Computed values

DFT-r2SCAN predicts that CuGe2O6Sr in P-1, triclinic has a largest atomic moment of 0.67 μB, a magnetisation of 0.00 T and a lead of parallel spins over the best other order of -3 meV per magnetic atom.
DFT-HSE06 predicts that RbGeBr3 (rubidium germanium bromide) in R3m, rhombohedral has a theoretical least direct gap of 1.27 eV.
r²SCAN+rVV10 gives CaSe4SnSr2 in Cmmm, orthorhombic a net magnetic moment of 0.0 μB per atom.
DFT-PBEsol predicts that Ti6Sb2H in P-4m2 has a net magnetic moment of 0.0 μB per atom.
r²SCAN+D3 predicts that RbAgCl3 in I4/mmm has a volume of 26 Å³ per atom.
DFT-HSE06 predicts that BeLiP in F-43m, cubic has a theoretical band gap of 1.8 eV.
r²SCAN+rVV10 gives Cl4CsRe in I4/mcm, tetragonal a formation energy of -1.2 eV per atom.
DFT-r2SCAN gives CuF6Fe in P2_1/m, monoclinic a largest atomic moment of 3.84 μB, a magnetisation of 0.00 T and a lead of parallel spins over the best other order of -61 meV per magnetic atom.
DFT-HSE06 gives B3Na2O in Cmmm, orthorhombic a theoretical band gap of 0.5 eV.
DFT-r2SCAN gives FeGe4Mn3U2 in P4/nmm, tetragonal a density of 9.08 g/cm³, an energy above competing phases of 19 meV/atom, a cohesive energy of 4.43 eV/atom and a states at Fermi level of 0.61 per eV per atom.
DFT-r2SCAN predicts that LaNaSn in Pnma, orthorhombic has a density of 4.98 g/cm³, a cohesive energy of 3.37 eV/atom and a states at Fermi level of 0.038 per eV per atom.
r²SCAN+U predicts that LaAc3Fe4O12 in P42/nmc has a density of 8.15 g/cm³.
DFT-r2SCAN predicts that NaAlF4 (sodium tetrafluoroaluminate) in P4/mbm, tetragonal has a density of 2.86 g/cm³ and a cohesive energy of 4.88 eV/atom.
DFT-r2SCAN predicts that ZrV2O7 in R-3 has a formation energy of -2.9 eV per atom.
r²SCAN+U+rVV10 gives Ba2CoIO3 in P4/nmm, tetragonal a net magnetic moment of 0.3 μB per atom.
DFT-r2SCAN gives MgZnS2 in Pna21 a density of 3.02 g/cm³, an energy above competing phases of 23 meV/atom and a cohesive energy of 3.58 eV/atom.